{"formula": "pristine β-Si3N4(0001)", "case": "W atom (bonded to 6 C) of intact adsorbed W(CO)6, θ = 0.67 nm⁻²", "xc": "r2SCAN ΔSCF on r2SCAN+rVV10 geometries", "remark": "its lab check passed, but had no case like this; the surface is metastable, as it has a lower form; its calibration, in a metal, may not carry over; less sure for a transition metal in a compound", "W 4f7/2 BE (vs. E_vac of the adsorbate-free surface, one-point calibration to experiment) [eV]": 35.01}